First-principles data

[r2SCAN] Ge4O18Si5 (space group C2): mass per unit volume = 3.39 g cm⁻³, energy relative to competing phases = 30 meV/atom, cohesive energy (E_coh) = 5.79 eV/atom
[r2SCAN's bands fitted to HSE06's (with spin-orbit coupling)] Ga2Te5 (space group P4/nnc), temperature: 600, bands: hse06, carriers: holes, doping: 19: E_g of the adopted band structure in HSE06 with spin-orbit interaction = 0.94 eV
[r2SCAN+U] FeTi3Nb2O12 (space group Pmna): maximum on-site magnetic moment = 3.44 μ_B, magnetization = 0.00 T, energetic preference for ferromagnetism over the lowest-lying alternative ordering = -4 meV per magnetic atom
[r2SCAN+U] Rb2TiO3 (space group Cmce) (remark: with a line 81% as strong at 721 cm⁻¹): strongest IR peak wavenumber = 668 1/cm
[PBEsol] HfTiNb2 intermetallic (space group F-43m), (310)-oriented surface: γ_surf = 2.07 J m-2
[r2SCAN] normal spinel Mg2O4Sn: formation energy per atom = -2.47 eV/atom
[r2SCAN+rVV10] Cu2SeS (space group R3m): formation energy per atom = -0.24 eV/atom
[r2SCAN+rVV10] alpha-As2Te3 (space group C2/m), (201) surface: γ_surf = 0.22 J m-2
[G0W0@HSE06 with spin-orbit coupling] GeSe (space group Cmcm), start: HSE06: classification margin from one-shot GW = 0.38 eV, E_inv (G0W0, negative for inverted bands) = 0.38 eV
[r2SCAN+rVV10] KMnTe3 (space group P-1): atomic volume = 31.3 Å^3/atom
[HSE06] K3SmI6 (space group P21/c) (remark: 4f levels left out): computed lowest direct bandgap = 4.37 eV
[PBEsol] VW intermetallic (space group Cmmm), (010)-oriented surface: workfunction = 4.87 eV
[HSE06] NaMgBi intermetallic (space group P4/nmm): computed band-gap energy = 0.72 eV
[HSE06, of the electrons alone, at long wavelengths] As4B2GeO11 (space group C2): linear birefringence = 0.128, index of refraction (n) = 1.673
[G0W0@r2SCAN, before the exciton] O6SSi3 (space group Cmm2): computed QP gap E_g (G₀W₀, no e–h interaction) = 3.78 eV
[r2SCAN+rVV10] HgS4SiSr (space group Pnn2): minimum principal strain per unit electric field along the polar axis = -2.6 pC/N, k²_max (thickness-shear mode) = 1.0 %, maximum effective transverse piezoelectric coefficient e31,f = 0.21 C/m², maximum energy harvesting figure of merit e31,f²/ε = 0.4 GPa
[r2SCAN] Tb4MgGa6Al6 intermetallic (space group Im-3m): bulk modulus B = 78 GPa
[r2SCAN+rVV10] cadmium telluride (CdTe3) (space group I4/mcm): net magnetic moment μ = 0.00 μB/atom
[r2SCAN with the coupling to phonons] PSe2 (space group P-3m1), spin-orbit: if heavy: electronic heat capacity coefficient calculated with r2SCAN, after any correction for spin-orbit interaction = 4.81 mJ/(mol K²)
[r2SCAN] BaF2O6S2 (space group P-3m1): formation energy per atom = -2.09 eV/atom
[r2SCAN+rVV10] ScCuAu (space group Cmcm), (130) surface: γ_surf = 1.53 J m-2
[r2SCANh] barium zirconium oxide (BaZrO3) (space group Pm-3m): net magnetic moment μ = 0.00 μB/atom
[r2SCAN] Br6Cl18Cs7RbSn4 (space group Cmm2): shear modulus G = 6 GPa, tensile modulus = 16 GPa
[r2SCAN] palladium platinum gold oxide (Pd19Pt2Au6O30) (space group Immm): atomic volume = 12.9 Å^3/atom
[r2SCAN] zircon-type O4SiZr (310) surface: γ_surf = 1.30 J m-2
[r2SCAN] Be2Ge5N8 (space group C2/m): formation energy per atom = -0.42 eV/atom
[HSE06] AsIn3Se3 (space group Cm): minimum vertical separation between the two lowest conduction bands near the CBM (HSE06, up to 5 eV) = 1.03 eV
[r2SCAN] KMoAs (space group P63/m): atomic volume = 28.0 Å^3/atom
[r2SCAN] manganese aluminum carbide (Mn2Al8C5) (space group R-3m): net magnetic moment μ = 0.00 μB/atom
[r2SCAN] niobium germanide (NbGe2) (space group Cmcm), (021)-oriented surface: γ_surf = 0.82 J m-2
[r2SCAN+rVV10] As3S3SeSi3W2 (space group P-6): mass per unit volume = 5.48 g cm⁻³, energy relative to competing phases = 31 meV/atom, cohesive energy (E_coh) = 4.82 eV/atom
[r2SCANh] rubidium tin phosphide (Rb5SnP3) (space group Pnma): computed lowest direct bandgap = 1.41 eV, mass per unit volume = 3.22 g cm⁻³, energy relative to competing phases = 12 meV/atom